First-principles data

compound & symmetry & theory & remark & top zone-centre optical mode [1/cm] \\
\hline
Ba$_{2}$Y$_{2}$Ge$_{2}$O & I4/mmm, no. 139 & SevenNet-0 (machine-learned potential) & without LO-TO splitting & 179 \\
Ba$_{2}$AuP & R3m, no. 160 & GGA-PBEsol & without LO-TO splitting & 202 \\
CdHg$_{4}$SeTe$_{4}$ & Imm2, no. 44 & Stillinger-Weber (force field) & without LO-TO splitting & 201 \\
Ga$_{6}$PAs$_{5}$ & C2, no. 5 & PET-OMat-S (machine-learned potential) & without LO-TO splitting & 329 \\
CoAu$_{3}$Cu$_{2}$Sn$_{6}$ & C2/m, no. 12 & GGA-PBEsol & without LO-TO splitting & 242 \\
HfTi$_{2}$SiO$_{8}$ & Imm2, no. 44 & GGA-PBEsol & without LO-TO splitting & 833 \\
AgSnCl$_{3}$ & R-3, no. 148 & PET-MAD-S 1.6 (machine-learned potential) & without LO-TO splitting & 240 \\
K$_{2}$N$_{2}$F & C2/m, no. 12 & GGA-PBEsol & without LO-TO splitting & 1903 \\
Y$_{5}$Au$_{4}$Al & P4/mmm, no. 123 & PET-OMat-S (machine-learned potential) & without LO-TO splitting & 221 \\
Ag7Cu3 & P4mm & EAM (force field) & without LO-TO splitting & 215 \\
CaCuZnAl & R3m & PET-OMAD-S (machine-learned potential) & without LO-TO splitting & 327 \\
Mg2Sc2Ir4B & I4/mmm & SevenNet-0 (machine-learned potential) & without LO-TO splitting & 518 \\
ZrRhAu & I4mm, no. 107 & GGA-PBEsol & without LO-TO splitting & 187 \\
K$_{2}$N$_{2}$Cl & C2/m, no. 12 & GGA-PBEsol & without LO-TO splitting & 1896 \\
Ba2Y2Bi2S & I4/mmm & PET-OMat-S (machine-learned potential) & without LO-TO splitting & 363 \\
Nb4W3Mo2 & P-3m1 & GGA-PBEsol & without LO-TO splitting & 250 \\
Sr8Ca & I4/mmm & PET-OMat-S (machine-learned potential) & without LO-TO splitting & 109 \\
Ir$_{4}$CuGa$_{3}$ & I4/mmm, no. 139 & PET-OMat-S (machine-learned potential) & without LO-TO splitting & 241 \\
MgHf$_{3}$N & Cmcm, no. 63 & PET-OMAD-S (machine-learned potential) & without LO-TO splitting & 565 \\
Ti$_{3}$CoZn$_{2}$ & P4/mmm, no. 123 & GGA-PBEsol & without LO-TO splitting & 293 \\
V$_{10}$Mo & C2/m, no. 12 & GGA-PBEsol & without LO-TO splitting & 269 \\
MgSnAt4 & C2/m & PET-MAD-S 1.6+D3(BJ) (machine-learned potential) & without LO-TO splitting & 198 \\
MgZrRuRh & F-43m, no. 216 & SevenNet-0 (machine-learned potential) & without LO-TO splitting & 288 \\
SrPtZn & P6$_{3}$/mmc, no. 194 & AM05 & without LO-TO splitting & 196 \\